Computed values

compound	symmetry	case	method	result
Li₂MnN₂	P3̄m1	+1.5% uniaxial strain along [1-100]	PBEsol	net magnetic moment μ 0.60 μ_B/atom
HfWTi₂Si₄	Pm	+3% biaxial strain in the (010) plane	r2SCAN	a 5.157 angstrom; b 3.590 angstrom; lattice parameter c 6.699 angstrom; mass density 7.637 g/cm³; ⟨dNN⟩ 2.498 angstrom; minimum distance from W to its nearest neighbors 2.590 angstrom